First-principles data

Compound & Space group & System & Method & Formation energy [eV/atom] & experiment \\
\hline
barium superoxide & C2/c, No. 15 & - & DFT-r2SCAN & -1.21 & - \\
NiAs-type manganese antimonide & - & - & DFT-r2SCAN & -0.23 & formation enthalpy = -27.2 kJ/mol, or -0.141 eV/atom (hexagonal, 298 K) \\
fluorine & Cmce, No. 64 & - & r2SCAN+rVV10 & -0.09 & - \\
VRuSb & P63/mmc & no spin & DFT-r2SCAN & -0.01 & - \\